DFT results

HSE06 on r2SCAN geometries predicts that an O atom (of a hydroxyl; neighbours Zn at 1.95 Å (which has 4 O), Zn at 1.98 Å (4 O), In at 2.28 Å (4 O); H at 1.030 Å; 1.03 Å from the defect) at interstitial H (charge -1; as a hydroxyl; nearest metals Zn at 2.3 Å, Zn at 2.3 Å, Zn at 2.4 Å, Zn at 2.5 Å and Zn at 2.7 Å) in indium zinc oxide (amorphous, 1 In per 3 Zn) (remark: such values missed their lab check; a learned potential made the glass; it may ionize in a larger cell; metals trap two of the electrons, and in HSE06 such forms are almost never as stable as charge +1; includes a lasting rearrangement of the glass) has a NQCC C_Q for ¹⁷O of -3.22 MHz and a quadrupolar asymmetry parameter ηQ of 0.11. LAK on r2SCAN geometries gives an O atom (bonded to 2 In and 2 Zn; to 1 In and 2 Zn without the defect; 2.61 Å from the defect) at an O vacancy holding one H (charge +1; as H on metal; the missing O was bonded to 3 In and 1 Zn; nearest metals Zn at 1.6 Å, In at 2.1 Å, In at 2.6 Å, Zn at 3.0 Å and In at 3.0 Å) in amorphous 5:1:3 indium-gallium-zinc oxide (remark: such values missed their lab check; a learned potential made the glass) a NQCC C_Q for ¹⁷O of -2.07 MHz. LAK on r2SCAN geometries gives an O atom (bonded to 1 In, 1 Ga and 1 Zn; 2.97 Å from the defect) at an O vacancy (charge 0; the missing O was bonded to 1 In and 2 Ga; nearest metals Ga at 1.5 Å, In at 1.7 Å, Ga at 2.9 Å, In at 3.0 Å and Zn at 3.2 Å) in amorphous 4:2:3 indium-gallium-zinc oxide (remark: such values missed their lab check; a learned potential made the glass) a NQCC C_Q for ¹⁷O of 4.52 MHz. LAK on r2SCAN geometries predicts that an O atom (bonded to 1 In and 3 Zn; 2.86 Å from the defect) at interstitial H (charge -1; as a hydroxyl; nearest metals Zn at 2.3 Å, Zn at 2.3 Å, Zn at 2.5 Å, In at 2.6 Å and Ga at 2.7 Å) in amorphous In-Ga-Zn oxide (In:Ga:Zn = 5:1:6) (remark: such values missed their lab check; a learned potential made the glass; it may ionize in a larger cell; metals trap two of the electrons, and in HSE06 such forms are almost never as stable as charge +1; includes a lasting rearrangement of the glass) has a NQCC C_Q for ¹⁷O of -2.79 MHz. r2SCAN gives an O atom (bonded to 3 In and 1 Ga; 2.90 Å from the defect) at interstitial H (charge +1; as a hydroxyl; nearest metals Zn at 2.3 Å, In at 2.6 Å, In at 2.7 Å, In at 2.9 Å and In at 2.9 Å) in amorphous In-Ga-Zn oxide (In:Ga:Zn = 2:1:1) (remark: such values missed their lab check; a learned potential made the glass) a NQCC C_Q for ¹⁷O of -2.03 MHz and a quadrupolar asymmetry parameter ηQ of 0.48. HSE06 on r2SCAN geometries gives an O atom (bonded to 3 In and 1 Ga; 3.91 Å from the defect) at an O vacancy holding one H (charge -1; as H on metal; the missing O was bonded to 3 In and 1 Ga; nearest metals Ga at 2.0 Å, In at 2.3 Å, In at 2.3 Å, In at 2.8 Å and Zn at 3.5 Å) in amorphous 3:2:1 indium-gallium-zinc oxide (remark: such values missed their lab check; a learned potential made the glass; it may ionize in a larger cell; metals trap two of the electrons, and in HSE06 such forms are almost never as stable as charge +1; includes a lasting rearrangement of the glass; the sign means little, as η is near 1) a NQCC C_Q for ¹⁷O of 1.43 MHz. LAK on r2SCAN geometries gives an O atom (bonded to 1 In, 1 Ga and 1 Zn; 2.70 Å from the defect) at an O vacancy holding two H (charge 0; as two H on metals; the missing O was bonded to 3 In and 1 Zn; nearest metals In at 1.8 Å, Zn at 2.0 Å, In at 2.2 Å, In at 2.6 Å and Ga at 3.5 Å) in InGaZnO4 with an amorphous structure (remark: such values missed their lab check; a learned potential made the glass; includes a lasting rearrangement of the glass) a NQCC C_Q for ¹⁷O of 4.60 MHz. LAK on r2SCAN geometries predicts that an O atom (bonded to 3 Ga; 3.00 Å from the defect) at interstitial H (charge +1; as a hydroxyl; nearest metals Ga at 2.3 Å, Ga at 2.3 Å, Ga at 2.5 Å, Ga at 2.9 Å and In at 3.2 Å) in indium gallium oxide (amorphous, 1 In per 1 Ga) (remark: such values missed their lab check; a learned potential made the glass) has a NQCC C_Q for ¹⁷O of 4.71 MHz. LAK on r2SCAN geometries predicts that an O atom (bonded to 2 In and 2 Zn at 2.01 to 2.23 Å) (the lower in coupling of 2 such) in amorphous 2:1:3 indium-gallium-zinc oxide (defect-free, quenched sample 2) (remark: such values missed their lab check; a learned potential made the glass) has a NQCC C_Q for ¹⁷O of 2.63 MHz. LAK on r2SCAN geometries gives an O atom (bonded to 4 In at 2.11 to 2.36 Å) in In2O3 with an amorphous structure (defect-free, quenched sample 4) (remark: such values missed their lab check; a learned potential made the glass) a NQCC C_Q for ¹⁷O of -1.72 MHz. r2SCAN predicts that an O atom (bonded to 3 In and 1 Ga; 3.86 Å from the defect) (the lower in coupling of 2 such) at interstitial H (charge -1; as a hydroxyl; nearest metals Ga at 2.3 Å, In at 2.6 Å, Ga at 2.7 Å, In at 3.0 Å and Ga at 3.5 Å) in indium gallium oxide (amorphous, 2 In per 1 Ga) (remark: such values missed their lab check; a learned potential made the glass; it may ionize in a larger cell; metals trap two of the electrons, and in HSE06 such forms are almost never as stable as charge +1; includes a lasting rearrangement of the glass) has a NQCC C_Q for ¹⁷O of -2.11 MHz and a quadrupolar asymmetry parameter ηQ of 0.39. HSE06 on r2SCAN geometries predicts that an O atom (bonded to 3 Ga; 3.48 Å from the defect) at interstitial H (charge -1; as H on metal; nearest metals Ga at 1.6 Å, Ga at 2.5 Å, Ga at 2.6 Å, Ga at 2.8 Å and Ga at 3.7 Å) in Ga2O3 with an amorphous structure (remark: such values missed their lab check; a learned potential made the glass; usually not the lowest form at this charge; includes a lasting rearrangement of the glass) has a NQCC C_Q for ¹⁷O of 5.46 MHz. r2SCAN predicts that an O atom (bonded to 1 In and 2 Ga; 2.53 Å from the defect) at an O vacancy holding one H (charge +1; as H on metal; the missing O was bonded to 3 Ga; nearest metals Ga at 1.8 Å, Ga at 2.2 Å, Ga at 2.3 Å, Ga at 2.8 Å and Ga at 3.4 Å) in indium gallium oxide (amorphous, 1 In per 5 Ga) (remark: such values missed their lab check; a learned potential made the glass) has a NQCC C_Q for ¹⁷O of 4.48 MHz and a quadrupolar asymmetry parameter ηQ of 0.77. r2SCAN predicts that an O atom (bonded to 2 Ga and 1 Zn; 3.02 Å from the defect) at an O vacancy (charge +2; the missing O was bonded to 2 Ga and 2 Zn; nearest metals Ga at 2.2 Å, Ga at 2.4 Å, Zn at 2.5 Å, Zn at 2.7 Å and Ga at 3.0 Å) in gallium zinc oxide (amorphous, 5 Ga per 1 Zn) (remark: such values missed their lab check; a learned potential made the glass; includes a lasting rearrangement of the glass) has a NQCC C_Q for ¹⁷O of 5.38 MHz and a quadrupolar asymmetry parameter ηQ of 0.18. r2SCAN predicts that an O atom (bonded to 1 In, 1 Ga and 2 Zn; 3.80 Å from the defect) at interstitial H (charge -1; as a hydroxyl; nearest metals Zn at 2.5 Å, In at 2.7 Å, In at 2.8 Å, Ga at 2.9 Å and Zn at 2.9 Å) in amorphous 2:2:1 indium-gallium-zinc oxide (remark: such values missed their lab check; a learned potential made the glass; it may ionize in a larger cell; metals trap two of the electrons, and in HSE06 such forms are almost never as stable as charge +1; includes a lasting rearrangement of the glass) has a NQCC C_Q for ¹⁷O of -2.10 MHz and a quadrupolar asymmetry parameter ηQ of 0.52. HSE06 on r2SCAN geometries predicts that an O atom (bonded to 1 In and 2 Ga; 2.77 Å from the defect) at an O vacancy holding two H (charge +2; as one H on metal and a hydroxyl; the missing O was bonded to 2 In, 1 Ga and 1 Zn; nearest metals In at 2.0 Å, In at 2.2 Å, Ga at 2.2 Å, Zn at 2.9 Å and Ga at 3.4 Å) in amorphous In-Ga-Zn oxide (In:Ga:Zn = 3:1:2) (remark: such values missed their lab check; a learned potential made the glass) has a NQCC C_Q for ¹⁷O of 5.50 MHz. HSE06 on r2SCAN geometries gives an O atom (bonded to 3 In; 2.88 Å from the defect) at interstitial H (charge -1; as a hydroxyl; nearest metals Zn at 2.5 Å, In at 2.8 Å, In at 2.8 Å, Ga at 3.0 Å and Ga at 3.1 Å) in amorphous 4:1:1 indium-gallium-zinc oxide (remark: such values missed their lab check; a learned potential made the glass; it may ionize in a larger cell; metals trap two of the electrons, and in HSE06 such forms are almost never as stable as charge +1) a NQCC C_Q for ¹⁷O of 5.74 MHz. LAK on r2SCAN geometries gives an O atom (bonded to 2 Ga and 1 Zn at 1.84 to 1.91 Å) in amorphous 1:3:2 indium-gallium-zinc oxide (defect-free, quenched sample 3) (remark: such values missed their lab check; a learned potential made the glass) a NQCC C_Q for ¹⁷O of 5.24 MHz. LAK on r2SCAN geometries gives an O atom (bonded to 2 Ga and 2 Zn; 3.00 Å from the defect) at an O vacancy holding one H (charge -1; as H on metal; the missing O was bonded to 1 Ga and 3 Zn; nearest metals Ga at 1.5 Å, Zn at 1.7 Å, Zn at 1.8 Å, Zn at 2.0 Å and Ga at 3.3 Å) in amorphous Ga-Zn oxide (Ga:Zn = 1:1) (remark: such values missed their lab check; a learned potential made the glass; metals trap two of the electrons, and in HSE06 such forms are almost never as stable as charge +1) a NQCC C_Q for ¹⁷O of -2.61 MHz. HSE06 on r2SCAN geometries gives an O atom (of a hydroxyl; neighbours In at 2.21 Å (which has 6 O), In at 2.25 Å (6 O), In at 2.41 Å (7 O); H at 0.973 Å; 0.97 Å from the defect) at interstitial H (charge +1; as a hydroxyl; nearest metals In at 2.7 Å, In at 2.8 Å, In at 2.8 Å, Ga at 3.0 Å and In at 3.2 Å) in indium gallium oxide (amorphous, 3 In per 1 Ga) (remark: such values missed their lab check; a learned potential made the glass; includes a lasting rearrangement of the glass) a NQCC C_Q for ¹⁷O of -6.12 MHz and a quadrupolar asymmetry parameter ηQ of 0.16. HSE06 on r2SCAN geometries gives an O atom (bonded to 1 In, 1 Ga and 2 Zn; 3.72 Å from the defect) at interstitial H (charge +1; as a hydroxyl; nearest metals Ga at 2.4 Å, Zn at 2.5 Å, Ga at 3.2 Å, In at 3.3 Å and In at 3.6 Å) in amorphous 1:1:2 indium-gallium-zinc oxide (remark: such values missed their lab check; a learned potential made the glass) a NQCC C_Q for ¹⁷O of -3.10 MHz. HSE06 on r2SCAN geometries predicts that an O atom (neighbours Zn at 1.86 Å (which has 4 O), Zn at 1.87 Å (3 O), Zn at 1.95 Å (4 O); 2.81 Å from the defect) at an O vacancy holding two H (charge 0; as two H on metals; the missing O was bonded to 4 Zn; nearest metals Zn at 1.7 Å, Zn at 1.8 Å, Zn at 2.8 Å, Zn at 2.9 Å and Zn at 3.7 Å) in gallium zinc oxide (amorphous, 1 Ga per 5 Zn) (remark: such values missed their lab check; a learned potential made the glass) has a NQCC C_Q for ¹⁷O of 4.15 MHz and a quadrupolar asymmetry parameter ηQ of 0.59. r2SCAN predicts that an O atom (bonded to 4 Zn at 1.94 to 1.97 Å) in amorphous In-Ga-Zn oxide (In:Ga:Zn = 1:1:4) (defect-free, quenched sample 3) (remark: such values missed their lab check; a learned potential made the glass) has a NQCC C_Q for ¹⁷O of -2.32 MHz and a quadrupolar asymmetry parameter ηQ of 0.35. r2SCAN gives an O atom (bonded to 1 In and 3 Zn at 1.99 to 2.20 Å) in amorphous 2:1:2 indium-gallium-zinc oxide (defect-free, quenched sample 1) (remark: such values missed their lab check; a learned potential made the glass) a NQCC C_Q for ¹⁷O of -1.45 MHz and a quadrupolar asymmetry parameter ηQ of 0.42.